DFT results

ordered V₃Ge₀.₅Sn₀.₅ [#200]
functional: PET-OMat-S (machine-learned potential)
remark: without LO-TO splitting
highest phonon wavenumber at q = 0 (without LO–TO splitting): 259 1/cm

ZnNiY₂Si₂ [#25]
functional: r²SCAN
remark: without LO-TO splitting
highest phonon wavenumber at q = 0 (without LO–TO splitting): 374 1/cm

La2YO3 [P-3m1]
functional: GAM
remark: without LO-TO splitting
highest phonon wavenumber at q = 0 (without LO–TO splitting): 337 1/cm

ordered SrGe₂Te₂.₅S₀.₅ [#12]
functional: HSE06
remark: without LO-TO splitting
highest phonon wavenumber at q = 0 (without LO–TO splitting): 281 1/cm